Formula & Symmetry & System & Theory & Spin polarization around the Fermi energy [%] & Largest on-site spin moment [Bohr magnetons] \\
\hline
PtPd$_{6}$Ag & Fm$\bar{3}$m, #225 & Fe atom occupying a Pd lattice site, on 1 of 24 sublattice sites & OFR2 & -9.32 & 3.412 \\